First-principles data

- tetragonal Mn-Hg compound Mn2Hg5 (P4/mbm), (100) surface plane, slab thickness = 14.6 Å: HSE06 net magnetic moment 1.28 μB/atom
- Pt-Ni compound Pt4Ni5, (100) slab, ~8 Å slab cut parallel to {110} of the cubic parent structure, with Cu occupying the outermost Ni sites: PBEsol net magnetic moment 0.27 μB/atom
- Cr2ZrS4 (C2/m), (001) surface, 16.2 Å film: LDA net magnetic moment 0.82 μB/atom
- monoclinic indium manganese titanium sulfide (In2MnTi2S6) (C2/m): HSE06 net magnetic moment 0.45 μB/atom
- tetragonal Dy-Ti-Ga compound DyTi2Ga4 (I4/mmm): PBEsol net magnetic moment 0.66 μB/atom
- rutile vanadium dioxide (P4_2/mnm), (110) surface plane, slab thickness = 9.6 Å: PBEsol net magnetic moment 0.33 μB/atom
- cubic manganese iron arsenide (Mn2FeAs) (F-43m), (110) surface plane, slab thickness = 8.0 Å: r²SCAN net magnetic moment 2.01 μB/atom
- orthorhombic chromium nickel phosphide (CrNiP) (Pnma), (010) surface plane, slab thickness = 7.0 Å: HSE06 (remark: not the ground state) net magnetic moment 1.04 μB/atom
- orthorhombic Mn-Fe compound MnFe2 (Fmmm), (001) surface plane, slab thickness = 11.9 Å: PBEsol net magnetic moment 1.71 μB/atom
- monoclinic MoWVSnS8 (Cm): LDA net magnetic moment 0.06 μB/atom
- monoclinic VPt3S3Se5 (Cm), nanosheet, 2 monolayers: GAM net magnetic moment 0.08 μB/atom
- U2Ni2Sn (P4/mbm), (100) surface, 10.0 Å film: PBEsol net magnetic moment 0.39 μB/atom
- KIrF6 (potassium hexafluoroiridate(V)), (11-20) slab, with a thickness of about 8 Å, orientation given in the ordered crystal's own axes: optPBE-vdW net magnetic moment 0.25 μB/atom
- Sc-Hf-Sn compound ScHfSn, (100) slab, ~8 Å thick ({110} of the parent tetragonal lattice), outermost Sc replaced by Ti: HSE12 net magnetic moment 0.18 μB/atom
- hexagonal Gd-Pd-In compound GdPdIn (P-62m): r²SCAN net magnetic moment 2.47 μB/atom
- cotunnite-type MnF2 (Pnma), (001) surface, 10.3 Å film: LDA (remark: not the ground state) net magnetic moment 1.67 μB/atom
- cubic molybdenum manganese iridium silicide (MoMnIrSi) (F-43m), (110) surface plane, slab thickness = 4.2 Å: PBEsol (remark: doubtful) net magnetic moment 0.59 μB/atom
- monoclinic Ti-Mn-Ir compound Ti5MnIr6 (P2/m), (001) surface plane, slab thickness = 19.8 Å: HISS (remark: not the ground state) net magnetic moment 0.34 μB/atom
- MnNi2Zn (Fm-3m), (110) surface, 8.0 Å film: PBEsol net magnetic moment 1.08 μB/atom
- orthorhombic silver nickel gallium fluoride (Ag2NiGaF8) (Cmmm), (010) surface plane, slab thickness = 3.7 Å: r²SCAN (remark: doubtful: the smearing may have much effect on the result) net magnetic moment 0.08 μB/atom
- trigonal MnSeF (P3m1), nanosheet, 1-layer: r2SCAN+rVV10 net magnetic moment 1.33 μB/atom
- hexagonal Ir-Co compound IrCo (P-6m2), (11-20) surface plane, slab thickness = 7.9 Å: LDA net magnetic moment 0.89 μB/atom
- TiCr2O6 (P-31m): HSE06 net magnetic moment 0.44 μB/atom
- TiMnS4 (P2/m), sheet, 1 layer: HSE12s net magnetic moment 0.50 μB/atom
- HoPtSi (Pnma): TASK net magnetic moment 1.31 μB/atom
- orthorhombic lanthanum cerium copper oxide (La3CeCu2O8) (Amm2): r²SCAN net magnetic moment 0.01 μB/atom
- VMoF6 (R-3), (10-10) surface, 4.5 Å film: HISS net magnetic moment 0.62 μB/atom
- rhombohedral Mn-Ni compound MnNi3 (R-3m), (0001) surface plane, slab thickness = 10.1 Å: HSE06 net magnetic moment 1.59 μB/atom
- orthorhombic CoSeBr (Pmmn), nanosheet, 2 monolayers: rVV10 net magnetic moment 0.03 μB/atom
- tetragonal Fe-Co-Pd-Ni compound Fe4CoPd2Ni (I4/mmm): LDA net magnetic moment 1.67 μB/atom
- Co2GaGe (Fm-3m): PBEsol net magnetic moment 0.29 μB/atom
- rock salt chromium nitride (Fm-3m): HSE03 (remark: not the ground state) net magnetic moment 1.48 μB/atom